First-principles data

Task: estimate the HSEsol result for the (001) surface of Ti2MoC3 in Pnma (9.1 Å film).
Answer: DOS near E_F (about ±0.2 eV) 0.312 states/eV per atom

Q: What does optB88-vdW give for Nb2MnFe2Al in Cmcm (remark: doubtful: it includes the strain energy of another functional's geometry)?
A: The energy relative to the composition-weighted average of Nb2Mn3Al and Nb2Fe3Al in their P63/mmc forms is -10.93 meV atom⁻¹.

Q: What does WC give for a substitutional Ba impurity at the La site (Ba_La) in SrLaAuIn in F-43m (1 in 8) (remark: doubtful: it includes the strain energy of another functional's geometry)?
A: The substitutional energy is 0.02 eV.

Task: estimate the HSE result for the (1 0 0) CsPb2F5 surface in I4/mmm (7.1 Å film) (remark: doubtful: the cell's symmetry or starting geometry may have kept it from a lower structure).
Answer: surface energy per unit area 0.31 J/m^2

Q: What does GGA-PBEsol give for the (10-10) Pb3Sn3S2Se4 surface in P-3m1 (7.3 Å film)?
A: The ionization potential (IP) is 4.93 eV.

Task: estimate the GGA-PBEsol result for a substitutional Cd impurity at the vanadium site (Cd_V) in cubic hafnium pyrovanadate in Pa-3 (1 in 8).
Answer: mean dopant–neighbour distance over the 4 closest atoms 2.084 Å and volume change per atom 1.970 %

Task: estimate the LDA result for the (10-10) pentacopper silicide surface in P-62m (7.6 Å film) (remark: doubtful: it includes the strain energy of another functional's geometry).
Answer: surface energy per unit area 1.82 J/m^2

Task: estimate the WC result for barium aluminate in P21/m.
Answer: effective mass of electrons 1.22 mₑ

Q: What does PET-OMat-S (machine-learned potential) give for PtNi2Cu3Al6 in I4mm?
A: The C44 is 89.13 GPa and the Poisson's ratio (Voigt–Reuss–Hill average) is 0.363.

Q: What does r²SCAN give for Ba2MoO4 in I4/mmm?
A: The volume is 15.5 Å³/atom.

Task: estimate the HSE result for AuAl in P63/mcm (remark: doubtful: it includes the strain energy of another functional's geometry).
Answer: heat of formation -0.33 eV/atom
Experiment gives AuAl (β) a formation enthalpy of -77.4 kJ/mol, or -0.401 eV/atom.

Task: estimate the LDA result for the (0 0 1) Ca3Ir2Zn3 surface in Cmcm (22.2 Å film) (remark: doubtful: it includes the strain energy of another functional's geometry).
Answer: surface energy per unit area 1.31 J/m^2

Q: What does r²SCAN give for the (1 1 0) LaYCrN4 surface in P21/m (7.6 Å film)?
A: The surface energy per unit area is 1.19 J/m^2.

Q: What does r²SCAN give for the (1 0 0) thallium gallium diselenide surface in I4/mcm (15.9 Å film)?
A: The ionization potential (IP) is 6.02 eV.

Q: What does r²SCAN give for a substitutional Br impurity at the O site (Br_O) (next to 1 Sn and 2 Ti) in Sn2TiO4 in P42/mbc (1 in 16)?
A: The total spin moment per cell is 1 Bohr magnetons and the largest single-site spin moment (m_max) is 0.358 Bohr magnetons.

Q: What does MACE-MPA-0 (machine-learned potential) give for TaWCr2 in Fm-3m?
A: The longitudinal wave speed c_L in a polycrystal is 5.401 km/s, the polycrystalline transverse sound velocity is 2.473 km/s and the elastic Debye temperature θ_D is 341.1 K.

Task: estimate the GGA-PBEsol result for Si3C in Cmcm.
Answer: DOS near E_F (about ±0.4 eV) 0.194 states/eV per atom

Q: What does HSE give for a substitutional C impurity at the N site (C_N) (site 3 of 8) in ordered In0.5Al0.5N in Pm (1 in 16)?
A: The calculated HOMO-LUMO gap is 1.076 eV, the total spin moment per cell is 1 Bohr magnetons and the largest single-site spin moment (m_max) is 0.306 Bohr magnetons.

Task: estimate the rev-vdW-DF2 result for a freestanding sheet of HfSSe in P21/m (1 layer).
Answer: calculated direct band gap 0.683 eV

Q: What does MGGAC give for the (1 0 0) tetragonal CsAgCl2 surface (5.0 Å film)?
A: The ionization potential (IP) is 6.04 eV.

Task: estimate the HSE result for the (0 0 1) BaSiSe3 surface in C2/m (16.0 Å film).
Answer: ionization potential (IP) 5.53 eV

Q: What does SCAN give for a substitutional Br impurity at the C site (Br_C) in cubic niobium monocarbide (1 in 16)?
A: The DOS near E_F (about ±0.4 eV) is 0.306 states/eV per atom.

Task: estimate the HSEsol result for ZrP2O6F2 in P-3m1.
Answer: calculated E_g 6.02 eV

Q: What does GAM give for the (0 0 1) TlCO2H surface in Pnna (11.7 Å film)?
A: The calculated E_g is 3.02 eV.